DFT-r2SCAN gives orthorhombic Ti3TaN2 in Cmcm, no. 63 a formation enthalpy of -1.33 eV atom⁻¹.

DFT-r2SCAN gives tetragonal Fe5Ga2Si in I4/mmm, no. 139 a lowest E_f (antisite pair) of 0.26 eV.

a hydrogen-like model (on r2SCAN's band mass) predicts that the Ag interstitial (Ag_i) in rock-salt ZnO in Fm-3m, no. 225 (remark: a hydrogen-like estimate) has a donor CTL below the CB minimum of 0.01 eV and an ionisation energy of the defect's deepest level with respect to the closer band edge of 0.01 eV.

DD-r2SCANH with spin-orbit coupling predicts that tetragonal ordered MgTe0.75Se0.25 in I-42m, no. 121 has a DD-r²SCANH direct–fundamental gap difference Eg,dir − Eg of 0.00 eV.

DFT-r2SCAN gives trigonal Zn4Ta2O9 in P-3c1, no. 165 a mass per unit volume of 7.77 g/cm³, an energy above the lowest-energy combination of other phases of 31 meV atom⁻¹ and a cohesion energy of 5.46 eV atom⁻¹.

the study of doping limits (r2SCAN, against HSE06's band edges) gives orthorhombic RbSn3As3 in Pnma, no. 62 an EC − EF at the n-type doping limit of -0.13 eV, a p-type pinning energy relative to the VBM of -0.28 eV and a doping limit (lesser of n-type and p-type) of -0.28 eV.

DFT-r2SCAN gives V6MnSi in Pm-3 a V/N of 12.8 Å³/atom.

DFT-r2SCAN gives tetragonal LuPt2Si2(112) surface in I4/mmm, no. 139 a surface energy γ of 1.37 J m⁻².

r2SCAN+rVV10 gives the (331) surface of zinc-blende GaP in F-43m (remark: may be polar) a surface energy γ of 1.38 J m⁻². Experiment gives GaP (zinc-blende, F-43m) a surface energy of 1.9 J/m² ((110) face).

B3LYP gives In8GaSi7O28 in Cm a formation enthalpy of -2.29 eV atom⁻¹.

DFT-r2SCAN predicts that orthorhombic NbOsSi(210) surface in Pnma, no. 62 has a surface energy γ of 2.38 J m⁻².

DFT-r2SCAN predicts that hexagonal ScZr(10-11) surface in P-6m2, no. 187 (remark: on the Zr side of (10−11), next to Sc and Zr) has a final-state energy for H2 dissociation onto adjacent sites (r2SCAN) of -1.78 eV.